Computed values

Au$_{2}$C$_{3}$Ti$_{5}$ (space group R$\bar{3}$m, no. 166) by r²SCAN, for the best-conducting or the mean polarisation (remark: above a zero of ε1 at 0.38 eV that is too damped to count) → energy of the lowest plasmon for the best-conducting or the mean polarisation 11.72 eV
B$_{4}$BaRh$_{6}$ (space group P6/mmm, no. 191) by r²SCAN, for the best-conducting or the mean polarisation (remark: above a zero of ε1 at 1.33 eV that is too damped to count) → energy of the lowest plasmon for the best-conducting or the mean polarisation 15.03 eV
Zr2TaC3 (space group Immm) by r²SCAN, for the best-conducting or the mean polarisation (remark: above a zero of ε1 at 1.55 eV that is too damped to count) → energy of the lowest plasmon for the best-conducting or the mean polarisation 17.00 eV
PrIr3Al2 (space group P6/mmm) by r²SCAN, for the best-conducting or the mean polarisation (remark: above a zero of ε1 at 4.61 eV that is too damped to count) → energy of the lowest plasmon for the best-conducting or the mean polarisation 17.01 eV
B$_{4}$NiY (space group I4/mmm, no. 139) by r²SCAN, for the best-conducting or the mean polarisation (remark: above a zero of ε1 at 0.57 eV that is too damped to count) → energy of the lowest plasmon for the best-conducting or the mean polarisation 19.44 eV
C$_{4}$Ti$_{3}$V (space group R$\bar{3}$m, no. 166) by r²SCAN, for the best-conducting or the mean polarisation (remark: above a zero of ε1 at 1.05 eV that is too damped to count) → energy of the lowest plasmon for the best-conducting or the mean polarisation 12.20 eV
LaPd5 (space group P6/mmm), wavelength: 633, thickness: 10 by PBEsol, for the best-conducting or the mean polarisation (remark: above a zero of ε1 at 0.91 eV that is too damped to count) → energy of the lowest plasmon for the best-conducting or the mean polarisation 7.66 eV
S$_{2}$Sc$_{4}$Te (space group R$\bar{3}$m, no. 166) by r²SCAN+rVV10, for the best-conducting or the mean polarisation (remark: above a zero of ε1 at 0.39 eV that is too damped to count) → energy of the lowest plasmon for the best-conducting or the mean polarisation 17.78 eV
FeGe$_{3}$Mn$_{4}$ (space group P$\bar{3}$1m, no. 162) by r²SCAN, for the best-conducting or the mean polarisation (remark: above a zero of ε1 at 0.65 eV that is too damped to count) → energy of the lowest plasmon for the best-conducting or the mean polarisation 18.60 eV
Al$_{3}$Pa$_{2}$Zn (space group P6$_{3}$/mmc, no. 194) by r²SCAN, for the best-conducting or the mean polarisation (remark: above a zero of ε1 at 2.19 eV that is too damped to count) → energy of the lowest plasmon for the best-conducting or the mean polarisation 15.38 eV
FeHf$_{4}$N$_{2}$ (space group Cmcm, no. 63) by r²SCAN, for the best-conducting or the mean polarisation (remark: above a zero of ε1 at 2.06 eV that is too damped to count) → energy of the lowest plasmon for the best-conducting or the mean polarisation 13.69 eV
SSb$_{3}$Zr$_{5}$ (space group P6$_{3}$/mcm, no. 193) by r²SCAN, for the best-conducting or the mean polarisation (remark: above a zero of ε1 at 1.09 eV that is too damped to count) → energy of the lowest plasmon for the best-conducting or the mean polarisation 17.92 eV